Calculated properties

An H atom (of a hydroxyl; nearest O at 0.975 and 2.06 Å; its O has Ga at 1.92 Å (which has 4 O), In at 2.22 Å (6 O)) at interstitial H (charge -1; as a hydroxyl; nearest metals Ga at 2.4 Å, Zn at 2.7 Å, In at 2.7 Å, Ga at 2.9 Å and Ga at 3.0 Å) in InGaZnO4 with an amorphous structure was studied in r²SCAN (remark: such values missed their lab check, which had only other elements; a learned potential made the glass; metals trap two of the electrons, and in HSE06 such forms are almost never as stable as charge +1; includes a lasting rearrangement of the glass), where its C_Q(²H) equals 0.268 MHz and its η (EFG) equals 0.08.